Calculated properties

ordered CdAl₀.₅Ga₀.₅AsS (space group Pm, No. 6) by SevenNet-0 (machine-learned potential) → E_mix (ref. CdGaAsS and CdAlAsS, both R3m) -2.594 meV per atom